Calculated properties

- KAg2YCl6 (R-3): HSE06 heat of formation -1.69 eV atom⁻¹
- Ta4V4AlSn3 (P2/m): GGA-PBEsol polycrystalline P-wave velocity 5.087 km/s, polycrystalline transverse sound velocity 2.690 km/s, Debye characteristic temperature from elastic data 351.2 K